Calculated properties

With transition-state theory on RPBE//r²SCAN+rVV10, we obtain for the etch step (*O)3SiF + H(g) → (*O)2SiHF + *O• (H• breaking the Si-O back bond, from the Si side) on a-SiO₂ with 4.1 F/nm² (starting geometry around one Si atom: Si-F bond of 1.56 Å, Si-O bonds of 1.61, 1.62 and 1.63 Å, in a cell of 1.45 nm²) (remark: r2SCAN+rVV10 missed its lab check on barriers; one patch of a glass that a learned potential made; one site of one small amorphous model; semilocal DFT tends to lower or remove radicals' barriers; the surface is metastable, as it has a lower form) a log10 of the gas-surface reaction rate per open site in s⁻¹ at 1 Torr and 25 °C, gas phase as the initial state of -30.2, a log10 of the gas-surface reaction rate per open site in s⁻¹ at 1 Torr and 250 °C, gas phase as the initial state of -15.0 and a log10 of the gas-surface reaction rate per open site in s⁻¹ at 1 Torr and 600 °C, gas phase as the initial state of -7.0.

Calculations on the etch step (*N)2(*NH)Si(OH) + H2O(g) → (*N)(*NH)Si(OH)2 + *NH (H2O breaking the Si-N back bond (to *N)) on a-Si₃N₄ with 4.3 NH₂/nm² and 4.3 NH/nm² (1.16 nm² slab cell, reaction at the Si with starting bonds of 1.64 Å to O and 1.71, 1.79 and 1.86 Å to N, of which the 1.86 Å one is cleaved) with transition-state theory on RPBE//r²SCAN+rVV10 (remark: r2SCAN+rVV10 missed its lab check on barriers; a higher saddle may lie on the way; its edge-sharing tetrahedra may be unusually reactive; one patch of a glass that a learned potential made; one site of one small amorphous model; the surface is metastable, as it has a lower form) yield a log10 of the elementary-step rate per free surface site in s⁻¹ from the gas at p = 1 Torr and T = 250 °C of -12.5, a log10 of the elementary-step rate per free surface site in s⁻¹ from the gas at p = 1 Torr and T = 600 °C of -6.7, a log₁₀ of the surface reaction rate constant k (s⁻¹) from the adsorbed state at 25 °C of -17.8, a log₁₀ of the surface reaction rate constant k (s⁻¹) from the adsorbed state at 250 °C of -5.0 and a log₁₀ of the surface reaction rate constant k (s⁻¹) from the adsorbed state at 600 °C of 1.7.

With transition-state theory on ωB97M-V//r²SCAN+rVV10, we obtain for the reaction AsH3(g) + CH3* → AsH2* + CH4(g) (exchange with a surface group; the molecule's H atom bonds to the surface group's C atom, and the rest of the molecule stays on the surface) at a surface In atom on otherwise clean InP(111)A with the 2×2 reconstruction (H* on an P next to the site, 1.80 nm² cell) (remark: not checked against measurements) a common logarithm of the barrier-crossing frequency per free site, in s⁻¹, from the gas at 1 Torr and 400 °C of -2.7, a common logarithm of the barrier-crossing frequency per free site, in s⁻¹, from the gas at 1 Torr and 550 °C of -1.8, a common logarithm of the barrier-crossing frequency per free site, in s⁻¹, from the gas at 1 Torr and 700 °C of -1.2, a log10 k (s⁻¹) for barrier crossing from the adsorbed state, 400 °C of 3.9, a log10 k (s⁻¹) for barrier crossing from the adsorbed state, 550 °C of 5.2 and a log10 k (s⁻¹) for barrier crossing from the adsorbed state, 700 °C of 6.2.

With transition-state theory on RPBE//r²SCAN+rVV10, we obtain for the reaction Co(CO)3(NO) → Co(CO)2(NO)* + CO (neutral ligand's displacement) on hydroxylated monoclinic HfO2(-111), with 2.3 terminal OH and 2.3 bridging OH per nm² (1.31 nm² cell) (remark: not checked against measurements; a higher saddle may lie on the way) a common logarithm of the barrier-crossing frequency per free site, in s⁻¹, from the gas at 1 Torr and 100 °C of -24.3, a common logarithm of the barrier-crossing frequency per free site, in s⁻¹, from the gas at 1 Torr and 200 °C of -19.1, a common logarithm of the barrier-crossing frequency per free site, in s⁻¹, from the gas at 1 Torr and 300 °C of -15.6 and a common logarithm of the barrier-crossing frequency per free site, in s⁻¹, from the gas at 1 Torr and 400 °C of -13.1.

With transition-state theory on rev-vdW-DF2//r²SCAN+rVV10, we obtain for the ligand transfer F* + HBr → Br* + HF, which hands Br to a top Hf atom (originally bonded to 6 F) on (100) surface of HfF₄ (surface area of 1.52 nm² per cell) (remark: r2SCAN+rVV10 missed its lab check on barriers; a lower path may exist; the products lie above the transition state) a log10 of the gas-surface reaction rate per open site in s⁻¹ at 1 Torr and 150 °C, gas phase as the initial state of 1.6, a log10 of the gas-surface reaction rate per open site in s⁻¹ at 1 Torr and 250 °C, gas phase as the initial state of 1.7, a log10 of the gas-surface reaction rate per open site in s⁻¹ at 1 Torr and 350 °C, gas phase as the initial state of 1.8, a log10 k (k in s⁻¹) at 150 °C, starting from the adsorbed state of 6.9, a log10 k (k in s⁻¹) at 250 °C, starting from the adsorbed state of 8.0 and a log10 k (k in s⁻¹) at 350 °C, starting from the adsorbed state of 8.7.

With transition-state theory on HSE06-D3(BJ)//r²SCAN+rVV10 with a ωB97M-V cluster correction, we obtain for the etch step (*Si)Ge(OH)3 + H2O(g) → *SiH + Ge(OH)4(g) (H2O breaking the last Ge-Si back bond; once the site has reacted with 2 H2O) on H-covered Si₀.₅Ge₀.₅(100) surface (2×1, 1 H on each dimer atom) (Ge site with initial Ge-O bond lengths of 1.78, 1.79 and 1.80 Å and Ge-Si of 2.39 Å, cleavage of the 2.39 Å bond, 1.22 nm² surface cell) (remark: r2SCAN+rVV10 missed its lab check on barriers; a lower path may exist; one random arrangement of the alloy) a log10 of the elementary-step rate per free surface site in s⁻¹ from the gas at p = 1 Torr and T = 25 °C of -26.7, a log10 of the elementary-step rate per free surface site in s⁻¹ from the gas at p = 1 Torr and T = 250 °C of -14.5, a log10 of the elementary-step rate per free surface site in s⁻¹ from the gas at p = 1 Torr and T = 600 °C of -7.9, a log₁₀ of the surface reaction rate constant k (s⁻¹) from the adsorbed state at 25 °C of -22.9, a log₁₀ of the surface reaction rate constant k (s⁻¹) from the adsorbed state at 250 °C of -8.1 and a log₁₀ of the surface reaction rate constant k (s⁻¹) from the adsorbed state at 600 °C of -0.3.

With transition-state theory on rev-vdW-DF2//r²SCAN+rVV10, we obtain for the etch step (*C)2(*CF)CF + F(g) → (*C)2CF2 + *CF• (F• breaking the C-C dimer bond) on 2×1 dimer-reconstructed diamond(100) surface, one F per dimer atom (surface area of 1.01 nm² per cell) (remark: r2SCAN+rVV10 missed its lab check on barriers; semilocal DFT tends to lower or remove radicals' barriers) a log10 of the gas-surface reaction rate per open site in s⁻¹ at 1 Torr and 25 °C, gas phase as the initial state of -30.4, a log10 of the gas-surface reaction rate per open site in s⁻¹ at 1 Torr and 250 °C, gas phase as the initial state of -15.7, a log10 of the gas-surface reaction rate per open site in s⁻¹ at 1 Torr and 600 °C, gas phase as the initial state of -7.9, a log10 k (k in s⁻¹) at 25 °C, starting from the adsorbed state of -25.3 and a log10 k (k in s⁻¹) at 250 °C, starting from the adsorbed state of -9.6.

Calculations on the reaction Ge-H* + TiCl4 → Ge-TiCl3* + HCl (ligand exchange on a hydrogen-ended surface) on Ge(111) with each top-layer Ge atom bearing one H (A = 1.25 nm² per surface cell) with transition-state theory on r²SCAN+rVV10 (remark: not checked against measurements) yield a common logarithm of the barrier-crossing frequency per free site, in s⁻¹, from the gas at 1 Torr and 100 °C of -16.4, a common logarithm of the barrier-crossing frequency per free site, in s⁻¹, from the gas at 1 Torr and 200 °C of -12.6, a common logarithm of the barrier-crossing frequency per free site, in s⁻¹, from the gas at 1 Torr and 300 °C of -10.1, a common logarithm of the barrier-crossing frequency per free site, in s⁻¹, from the gas at 1 Torr and 400 °C of -8.3, a log10 k (s⁻¹) for barrier crossing from the adsorbed state, 100 °C of -8.8 and a log10 k (s⁻¹) for barrier crossing from the adsorbed state, 200 °C of -4.3.